PBEsol run on orthorhombic KFeCl3(001) surface (Pnma), t_film = 7.1 Å finished: ionization energy = 3.94 eV
HSE06@PBE run on BiSbSe2Te (P2/m), sheet, 2 layers finished: ionization energy = 5.46 eV
PBEsol run on ZnTe, (10-10) slab, about 11 Å thick, with selenium in place of the outermost tellurium finished: ionization energy = 5.41 eV
PBE run on rhombohedral GeSiCSn(11-20) surface (R3m), t_film = 7.5 Å finished: ionization energy = 4.40 eV
PBEsol run on CsCl-type TlI (Pm-3m), (110) surface, 11.9 Å film finished: ionization energy = 5.40 eV; vs expt.: TlI (Cmcm): ionisation energy 5.6 eV (p-type)
PBE+D3(BJ) run on monoclinic ordered MoS0.5Se1.5 (C2/m), freestanding sheet, 2-layer stack finished: ionization energy = 4.84 eV
rev-vdW-DF2 run on GeBi2Te4 (R-3m), sheet, 2 layers finished: ionization energy = 5.04 eV
HSE06 run on antifluorite K2O (Fm-3m), (110) surface, 6.7 Å film finished: ionization energy = 3.26 eV
PBEsol run on Ga3PAs2 (Imm2), (100) surface, 7.9 Å film finished: ionization energy = 5.08 eV
PBEsol run on trigonal ordered Hg0.5Zn0.5S0.5Se0.5(11-20) surface (P3m1), t_film = 6.1 Å finished: ionization energy = 5.87 eV
LAK run on CdS, (110) slab, ~10 Å thick finished: ionization energy = 6.35 eV
PBE run on LiSi2N3, (110) slab, around 9 Å in thickness, indices relative to the ordered structure's axes, outermost Li exchanged for Na finished: ionization energy = 4.25 eV
PBEsol run on orthorhombic Si3GeSn2(100) surface (Imm2), 8.2 Å film with H-terminated surfaces finished: ionization energy = 4.48 eV
LDA run on CaH2 (Fm-3m), (110) surface, 11.4 Å film finished: ionization energy = 3.03 eV
HSE06@PBE run on CuPt-type In0.5Ga0.5P(11-20) surface, t_film = 4.1 Å finished: ionization energy = 5.96 eV
PBE+D3(BJ) run on tetragonal Cu2GaBS4(100) surface (I-4), t_film = 7.6 Å finished: ionization energy = 5.34 eV
PBE run on rhombohedral ordered Ga0.5Al0.5P0.75As0.25(11-20) surface (R3m), t_film = 5.9 Å finished: ionization energy = 5.47 eV
PBE run on BaSr2O3 (P-3m1), (10-10) surface, 12.8 Å film finished: ionization energy = 2.48 eV
PBEsol run on BiSbTe3, freestanding sheet finished: ionization energy = 5.15 eV
PBE+D3(BJ) run on rhombohedral CdSnTe3(11-20) surface (R3m), t_film = 8.7 Å finished: ionization energy = 4.79 eV
LDA run on AlSb(110) surface, t_film = 4.4 Å finished: ionization energy = 5.34 eV; vs expt.: ionisation energy 5.22 eV (single crystal, (110) face, 2e+17 carriers per cm³, 300 K, p-type, photoemission threshold)
r2SCAN+rVV10 run on rhombohedral Y2O3(0001) surface (R-3c), t_film = 5.1 Å finished: ionization energy = 3.53 eV
PBEsol run on ZrO2 (Pca21), (100) surface, 5.3 Å film finished: ionization energy = 7.32 eV
LAK run on rhombohedral InS (R3m), freestanding sheet, 2-layer stack finished: ionization energy = 6.47 eV
PBEsol run on PdSeS (Pca21), (100) surface, 8.8 Å film finished: ionization energy = 4.87 eV
r2SCAN run on monoclinic ordered SnS0.5Se1.5 (Pc), freestanding sheet, 2-layer stack (remark: doubtful) finished: ionization energy = 6.32 eV
LDA run on tetragonal ordered Ge0.5Si0.5O2(110) surface (I41md), t_film = 4.3 Å finished: ionization energy = 8.97 eV
PBEsol+U run on orthorhombic ordered Hf0.5Ti0.5O2(100) surface (Pmn21), t_film = 5.8 Å finished: ionization energy = 7.51 eV
PBE run on wurtzite InN (P63mc), (10-10) surface, 12.4 Å film finished: ionization energy = 5.14 eV
HSE06 run on orthorhombic In2NAs(100) surface (Pmn21), t_film = 3.9 Å finished: ionization energy = 5.69 eV
HSE06@PBE run on 4H-SiC(10-10) surface (P63mc), 8.0 Å film with H-terminated surfaces finished: ionization energy = 5.64 eV
HSE06 run on CdSe, (10-10) slab, ~11 Å thick finished: ionization energy = 6.21 eV